Simulation summary

migration of W atoms along the symmetric Σ7 [-111] tilt grain boundary on the (321) plane in fcc Rh
functional: r2SCAN
remark: this method missed its lab check
relative energy of substitutional W, referenced to the most stable W state there: 0.00 eV
energy of the W_Rh–V_Rh pair relative to the most stable W state there: 1.03 eV

Si dangling bond (backed by two O and one Si) with added S near the interface of SiO2 on Si(001) (model 2), in the amorphous SiO2, 0.9 Å away from interface 1
functional: HSE06
remark: one site in one model; a lower structure may be missing; the passivant also bonds to other atoms; includes a wider rearrangement of the stack; its rebonding leaves an atom further out short of a bond; this method missed its lab check
Et − Ev (0/-1), Si: 0.37 eV

Cl-terminated Si(100)-(2×1) (one Cl per dimer atom), etch step (*Si)2(*SiCl)CCl + HCl(g) → (*Si)2CHCl + *SiCl2 (HCl breaking the C-Si dimer bond; C in place of the reacting Si atom), 1.18 nm² supercell
functional: r2SCAN+rVV10
ZPE correction to Ea (adsorbed state → TS): -0.03 eV
ZPE(TS) − ZPE(separated reactants): -0.01 eV
zero-point energy term in the adsorption energy of the pre-reaction complex: 0.02 eV
change in zero-point energy from the separated reactants to the product: 0.18 eV

the reaction TaCl5* + Si* → TaCl4* + SiCl* on Si-terminated TaSi2(10-12) precovered with 11.8 Si per nm², 1.53 nm² cell
functional: r2SCAN+rVV10//rev-vdW-DF2
remark: the same calculation in rev-vdW-DF2 missed its lab check on clean surfaces' barriers; the surface itself rearranges; the clean surface was searched harder than the layer
transition-state destabilisation relative to the clean surface, both energies referenced to the gas (positive = less stable): 0.31 eV

molybdenum phosphide in P-6m2, oxygen trapped by the phosphorus vacancy, O coordinated by 3 Mo, vacancy formation energy included, O referenced to O2 gas and removed P to elemental P
functional: PBEsol on rescaled r2SCAN geometries
remark: not checked against measurements
solution energy without ZPE correction: 0.81 eV
solution energy with zero-point vibrational energy (ZPVE) evaluated at the r2SCAN level: 0.83 eV

MgO in Fm-3m, B on Mg's site next to Na on Mg's site, charge -1, spin 1/2, about Cs symmetry, nucleus: Na with 6 O at 2.17 to 2.23 Å and 1 B at 2.56 Å, part of the defect, 2.56 Å from the atom with the most spin
functional: PBEsol on HSE06 geometries
remark: the isotropic part lacks core polarization
a_iso(²³Na): 16.5 MHz
anisotropic ²³Na hyperfine constant b (A∥ = a + 2b): 0.45 MHz

cyclo[CH2CH2CHCHCH]* dissociation to CpH* and H* over Al/Ru-terminated RuAl(110)
functional: rev-vdW-DF2
remark: this method missed its lab check
activation energy (Ea) relative to the adsorbed reactant state: 0.12 eV

reactant complex of the gas-phase abstraction Ru(chd)(CO)3 + O → Ru(cyclo[CH2CHCHCHCHCH])(CO)3 + OH, triplet; chd: 1,3-cyclohexadiene
functional: r2SCAN-D4//ωB97X-D3(BJ)
remark: not checked against measurements
298 K enthalpy referenced to the isolated reactants: -155.5 kJ/mol

zinc-blende GaAs in F-43m, Zn on Ga's site next to interstitial H, charge 0, C3v symmetry, local vibrational mode: the 2nd highest of 2, a bend or wag of H across its bonds to As and Zn, 2-fold degenerate
functional: r2SCAN
fraction of the mode's kinetic energy localized on the defect's H atom: 0.86
fractional contribution to the kinetic energy of the mode from one arsenic atom located 1.52 Å from the defect hydrogen: 0.05

bare α-Al2O3(0001), surface Al atom (bonded to 3 O, and to Cl of the adsorbate; 0.4 Å above the adsorbate-free surface's top heavy atom; Al-O 1.69 to 1.84 Å, Al-adsorbate Cl 2.28 Å; one of 2 alike) beside the adsorbed product of the step SiCl3* → SiCl2* + Cl* (earlier: Si2Cl6 dissociates at its bond to SiCl3; SiCl3 = trichlorosilyl), coverage 0.73 per nm²
functional: PBEsol ΔSCF on r2SCAN+rVV10 geometries
remark: its lab check passed, but had no case like this; its calibration, in a metal, may not carry over; the product may have lower forms
binding energy Eb of the aluminum 2p3/2 level with respect to the vacuum level of the surface without adsorbates (calibrated to one measured line): 79.36 eV

diamond (carbon), magnesium–carbon complex (Mg_C–C_i), charge -1, C1 but nearly Cs symmetry, local vibrational mode: the highest of 2 found about its light atoms, mostly of atoms other than the defect's C
functional: PBEsol at r2SCAN's lattice
harmonic vibrational frequency: 1853 cm^-1

α-cristobalite SiO2(101) surface with 4.9 single silanol groups per nm², band of the torsion of OH bonded to Si (mixed with the symmetric N-C stretch of CH3 bonded to N; rock of CH3 bonded to N; one mode per cell) at the reacting site after the step O-H* + SiMe2(NMe2)2 → O-SiMe(NMe2)2* + CH4, 1.6 nm² supercell
functional: r2SCAN+rVV10
remark: not checked against measurements; the product may have lower forms
IR intensity per cell with the field normal to the surface: 0.0 km/mol

wurtzite gallium nitride, arsenic–iron complex (As_N–Fe_Ga), charge +2, spin 5/2, about Cs symmetry, nucleus: Ga with 4 N at 1.93 to 1.96 Å, 3.27 Å from the atom with the most spin, mean of 4 alike
functional: r2SCAN on HSE06 geometries
remark: a state with opposed spins is lower; not HSE06's ground state; not a gapped ground state in this method
⁶⁹Ga nuclear quadrupole coupling eQV_zz/h: -7.65 MHz
site spin magnetisation (Voronoi-cell integration): 0.011 electrons

decomposition of surface-bound Si2H6 to surface-bound SiH3SiH2 and H on Si-terminated IrSi(011) (b < a < c) bearing an F precoverage of 5.1 per nm², 1.57 nm² surface supercell
functional: harmonic transition-state theory on rev-vdW-DF2
remark: this method missed its lab check on clean surfaces' barriers; a bond is so stretched that an adsorbate may be little more than its pieces
log10 of the backward rate constant in site⁻¹ s⁻¹ at 300 °C and unit coverages: -3.3

non-crystalline In-Zn oxide of metal composition In:Zn = 1:1, In atom (bonded to 6 O; 2.57 Å from the defect) at interstitial H (charge +1; as a hydroxyl; nearest metals Zn at 2.2 Å, In at 2.6 Å, In at 2.7 Å, In at 2.7 Å and In at 2.9 Å)
functional: HSE06 on r2SCAN geometries
remark: such values missed their lab check, which had only other elements; a learned potential made the glass; the sign means little, as η is near 1
¹¹⁵In quadrupole coupling C_Q (eQV_zz/h): -236 MHz

initially bare hexagonal La2O3(0001), after adsorbing 7.5 HBr per nm², 1.20 nm² cell
functional: r2SCAN+rVV10
remark: a rebuilt layer, which a real surface needn't reach
mean QTAIM (Bader) atomic charge of added H bonded to 1 O: 0.57 e
average H–O distance for added H with 1 bonded O neighbours: 0.973 Å

interstitial Mo atom in sp²-bonded a-BN, charge state +1, averaged over the lowest-energy site in each cell
functional: r2SCAN
remark: the glass is a bond-switching model
Bader charge of Mo: 1.29 e
total spin magnetic moment: 1.7 μ_B

single Re atom on freestanding h-BN monolayer with a 21.8° tilt grain boundary of pentagon-heptagon (5-7) pairs containing N-N bonds, where the adatom comes to rest after approaching the upper face
functional: r2SCAN+rVV10
remark: this method missed its lab check
atom height above the monolayer mid-plane: 3.04 Å

amorphous InGaZnO_x (In/Ga/Zn molar ratio 1/1/2), O atom (neighbours Zn at 1.89 Å (which has 4 O), Zn at 1.96 Å (4 O), In at 2.14 Å (5 O); 2.31 Å from the defect) at an O vacancy (charge +2; the missing O was bonded to 2 In and 2 Zn; nearest metals Zn at 2.3 Å, In at 2.3 Å, In at 2.3 Å, Zn at 2.8 Å and Zn at 3.2 Å)
functional: r2SCAN with half a core hole
remark: such values missed their lab check; a learned potential made the glass
change in oxygen K-edge X-ray absorption onset energy from that of the same atom without the defect: -0.59 eV
O K-edge XANES centroid shift (same atom, with defect minus without): -0.11 eV

decomposition of surface-bound CH3CH to surface-bound CH3 and CH on aluminum-terminated Ni2Al3(10-11)
functional: RPBE//rev-vdW-DF2
remark: not checked against measurements
surface reaction energy ΔE, each adsorbate in its own cell: -0.89 eV

amorphous In-Ga oxide (In:Ga = 3:1), nearest metal to an H on metal at an O vacancy holding two H (charge 0)
functional: r2SCAN
remark: such values missed their lab check; a learned potential made the glass
magnitude of the ⁷¹Ga quadrupole coupling constant C_Q, averaged over 9 sites where the metal is Ga: 21.4 MHz
lowest gallium-71 quadrupolar coupling magnitude C_Q across 9 sites where the atom is gallium: 12.4 MHz
⁷¹Ga QCC magnitude (C_Q), max. of 9 sites where the metal is Ga: 34.0 MHz
1σ dispersion of the absolute quadrupole coupling constant C_Q of gallium-71 over 9 sites occupied by gallium: 8.1 MHz
mean magnitude of the ⁷¹Ga quadrupole coupling constant C_Q over the 6 sites bonded to 3 O and 1 H: 19.8 MHz
mean magnitude of the ⁷¹Ga quadrupole coupling constant C_Q over the 3 sites bonded to 4 O and 1 H: 24.7 MHz

one-layer AlInSeTe2 sheet isostructural with α-In2Se3, atomic layers Te-Al-Se-In-Te counted from the bottom, reversed form (fourfold metal above) on the polar form's lattice, polar form being the one with its fourfold metal below
functional: r2SCAN
remark: not checked against measurements
theoretical energy gap: 1.6 eV

substitutionally Ga-doped Σ9 (221)[1-10] symmetric tilt boundary in fcc Al, uniaxial tensile strain along the GB normal at 0 K with fixed transverse dimensions, one gallium atom per 0.48 nm² of GB, bicrystal of 80 sites, 5.6 Å wide at its narrowest, 14 Å between GBs
functional: PBEsol
remark: not checked against measurements
last normal stress before it first gives way: 8.6 GPa

vacancy-compensated Ba-doped Pca2₁ Hf0.5Zr0.5O2, Ba on 3.12% of cation sites and vacancies on 1.56% of O sites, -2% biaxial strain relative to the polar phase's (001) plane, lowest-energy orientation for this phase, one Zr16Hf15BaO63 SQS cell
functional: PBEsol
remark: not checked against measurements
smallest of the three pseudocubic lattice parameters: 4.936 Å
intermediate pseudocubic lattice parameter: 5.157 Å
largest of the three pseudocubic cell lengths: 5.281 Å

reaction Ni(EtCp)2* → Ni(cyclo[C(CHCH3)CHCHCHCH])(EtCp)* + H* on Ni/Si-terminated NiSi(010) (axes b < a < c)
functional: harmonic transition-state theory on optB88-vdW//rev-vdW-DF2
remark: the same calculation in rev-vdW-DF2 missed its lab check on barriers; an adsorbate's ring lies on the surface, and has nearly left its metal
log10 of the backward rate constant in site⁻¹ s⁻¹ at 300 °C and unit coverages: -4.0

polar orthorhombic (Pca21) HfO2 with Ca on 3.12% of the cation sites and Nb on 6.25% of the cation sites, stress-free, one quasi-random Hf29Nb2CaO64 cell, uniform polarization reversal through the tetragonal structure
functional: r2SCAN+rVV10
remark: not checked against measurements
energy barrier for polarization reversal: 70.9 meV per formula unit
reaction energy of polarization switching, E_final − E_initial, without dopant rearrangement: -3.9 meV per formula unit
½ΔP on switching, c-axis component: 54.3 μC cm⁻²

amorphous-phase La2Hf2O7, reaction La-O + HF → La-F + H-O of one molecule with one La-O bond, at a representative 2.58 Å La–O bond, with the attacked La coordinated by 9 O, and the leaving O by 2 Hf and 2 La at 92°, 98° and 140° to that bond
functional: PBE0-D3(BJ) on r2SCAN+rVV10 geometries
remark: a learned potential made the glass
theoretical Γ-point band gap of the cell before the molecule is introduced: 6.05 eV

bare TiC(100), ordered monolayer of the thiol C18H38S (R-SH → RS* + ½ H2, R = octadecyl), 3.57 molecules per nm², 1 per cell
functional: BEEF-vdW on rev-vdW-DF2 geometries
remark: not checked against measurements
ΔE_rxn per molecule (vs uncoated surface + gas, negative if favourable): -1.67 eV
bare-substrate work function: 4.65 eV

W(110) with half a monolayer of O adsorbed at three-fold hollows in a (2×1) pattern, N atom (in C6H18HfN3; bonded to 2 C and Hf, and to W of the surface) of the adsorbed product of the step Hf(NMe2)4 → Hf(NMe2)3* + NMe2*, 0.88 nm⁻² coverage
functional: RPBE ΔSCF on r2SCAN+rVV10 geometries
remark: its lab check passed, but had no case like this; the product may have lower forms
N 1s core-level binding energy relative to EF (calibrated against one experimental peak): 398.38 eV

iridium oxide in P4_2/mnm, manganese at the oxygen position, element-rich limits at μi = μi(pure element) or where a vacancy formation energy reaches zero, other compounds neglected
functional: RPBE on r2SCAN geometries
remark: not checked against measurements
Mn impurity formation energy in the Ir-rich limit, referenced to bulk Mn: 2.62 eV
Mn impurity formation energy in the O-rich limit, referenced to bulk Mn: 3.53 eV

the third transition state in the aqueous cleavage of the Ge-O bond of Ge(OH)3-OGe(OH)3 (a cluster model of GeO2) by HF, 6 further explicit waters, etchant at 1 mol/L, associative path; at this point: Ge-O breaks
functional: B3LYP-D4/C-PCM
internuclear distance of the scissile Ge–O bond to the leaving group: 2.754 Å
imaginary frequency (absolute value): 35 cm^-1

tantalum carbide in Fm-3m
functional: r2SCAN
remark: not checked against measurements
bulk ballistic conductance per unit area along [1-10] at 300 K: 1.07 ×10¹⁵ S/m²